We ran HSE06-D3(BJ)//r²SCAN+rVV10 on the reaction HfCl4 → HfCl3* + Cl* at a full inhibitor layer of butanoic acid (bound by nPrCOOH + OH* → C4H7O2* + H2O; 5.0 per nm²) on amorphous HfO2 with 6.7 OH per nm² (1.19 nm² cell) (remark: not checked against measurements; in the adsorbed product the ligand only bridges to the surface; one patch of a glass that a learned potential made; other bonds change too; the inhibitors move aside, over an unknown barrier) and found that its reaction energy (from the separated reactants to the adsorbed products) is -0.85 eV.

When the reaction [CH3O]* + Mo(cht)(CO)3 → [CH3O]Mo(cht)(CO)2* + CO (Mo(cht)(CO)3 = tricarbonyl(cycloheptatriene)molybdenum) at a full inhibitor layer of trimethoxy(propyl)silane (bound by Si(nPr)(OMe)3 → SiC5H13O2* + CH3O*; 1.7 per nm²), less one molecule per cell, on TiN(100) (clean surface) (1.78 nm² cell) is calculated with r²SCAN+rVV10 (remark: not checked against measurements; a spectator ligand has slipped on or left its metal), the reaction energy (from the separated reactants to the adsorbed products) is -0.91 eV.